Calculated properties

According to PET-OMat-S (machine-learned potential), the (010) surface of HfVO4 in Cmmm (13.2 Å film) has a surface energy γ of 0.76 J/m². At the PBE+D3(BJ) level, a sheet of Bi2InSbTe6 in No. 8 (layer count 1) shows a formation energy per atom of -0.11 eV/atom. At the SevenNet-l3i5+D3(BJ) (machine-learned potential) level, a neutral Se vacancy (next to 2 Cd and 2 Zn) in Cd2ZnSe2Te in Cm (36-atom cell, from the pure elements) shows a ΔEf of 2.73 eV. At the DFT-LDA level, the (11-20) face of Sn2GeSeTe2 in No. 156 (6.4 Å thin film) shows an electron affinity of 4.41 eV. According to rev-vdW-DF2, a sheet of WMoSeTe3 in C2/m (2 layers) has an electron affinity of 3.87 eV. According to DFT (PBEsol), the (1 1 0) face of VNiP (vanadium nickel phosphide) in No. 216 (7.6 Å thin film) has a near-Fermi-level density of states (DOS, window half-width ≈ 0.2 eV) of 1.105 states/eV per atom, a spin polarization near EF of 47.94 % and a max. atomic spin moment ms of 1.758 μ_B. At the DFT (PBE) level, In2Ga5As7 (indium gallium arsenide) in No. 1 shows a lattice constant a of 4.155 Å, a b of 7.204 Å and a unit cell dimension c of 12.50 Å. According to PET-MAD-S 1.6 (machine-learned potential), the (0 1 0) face of C54 TiSi2 (4.1 Å thin film) has a surface energy γ of 2.02 J/m². When Ni3Fe (Cu3Au type (L1_2), Pm-3m) is measured, the ordered moment is 2.97 μB (for Fe, 298 K, neutron diffraction and magnetization). According to DFT-LDA, intermetallic Ni3Fe in No. 139 has a near-Fermi-level density of states (DOS, window half-width ≈ 0.2 eV) of 0.981 states/eV per atom, a mean Fermi speed of 2.446 10⁵ m/s, a spin polarization near EF of -64.62 % and a max. atomic spin moment ms of 2.686 μ_B. According to DFT (PBEsol), BaPbTi2O6 (barium lead titanium oxide) in No. 25 (remark: doubtful: it relaxed to a cell whose proportions differ from the given one's by over 8%) has a formation energy per atom of -2.81 eV/atom. According to rVV10, Sn2GeSb6S3Te9 in No. 8 has a formation energy per atom of -0.21 eV/atom. According to DFT (PBE), Ga-site Mn (site 2 of 2) in YGa2N3 (yttrium gallium nitride) in No. 156 (sublattice concentration 1/8) has a ΔE_sub of 1.14 eV. At the DFT-LDA level, Hf-site Nb (site 1 of 3) in Hf3MoN4 (hafnium molybdenum nitride) in No. 31 (16.7% Nb doping) shows a near-Fermi-level density of states (DOS, window half-width ≈ 0.4 eV) of 0.352 states/eV per atom. At the DFT (PBEsol) level, ordered Li2Se0.75S0.25 in No. 221 shows a formation energy per atom of -1.28 eV/atom. At the WC level, the (10-10) face of AuScO2 (gold scandium oxide) in No. 194 (5.6 Å thin film) (remark: doubtful: it includes the strain energy of another functional's geometry) shows a surface energy γ of 0.90 J/m². At the DFT (PBE) level, ordered In0.75Ga0.25Sb in No. 8 (remark: without LO-TO splitting) shows a top zone-centre optical mode of 191 1/cm. At the PBE+D3 level, the (10-10) surface of KAgBr2 in P-3m1 (7.3 Å film) shows an electron affinity of 3.11 eV. At the HSEsol level, the (11-20) face of ordered K0.5Na0.5I in No. 166 (7.1 Å thin film) shows an E_vac − E_VBM of 6.01 eV. According to PBE+D3(BJ), In substituting for Mo (next to 6 Se) in WMoSe3Te in P3m1 (16.7% In) has a calculated HOMO-LUMO gap of 0.000 eV. At the DFT (PBE) level, the (010) surface of Ni2AlAs in Pmc21 (11.1 Å film) (remark: doubtful: it includes the strain energy of another functional's geometry) shows a surface energy γ of 1.04 J/m². At the MACE-MPA-0 (machine-learned potential) level, the (1 0 0) face of Ti2CoNiSi2 (titanium cobalt nickel silicide) in No. 31 (3.7 Å thin film) shows a surface energy γ of 2.31 J/m². According to DFT (PBE), Se-site P in ordered ZnS0.75Se0.25 in No. 38 (sublattice concentration 1/4) has a ΔE_sub of 1.97 eV. According to revPBE, the (100) surface of LaIrGe3 in I4mm (4.5 Å film) has a near-Fermi-level density of states (DOS, window half-width ≈ 0.2 eV) of 0.668 states/eV per atom. At the DFT (PBE) level, N-site C in willemite-II Si3N4 in No. 220 (sublattice concentration 1/16) shows a ΔE_sub of 2.97 eV.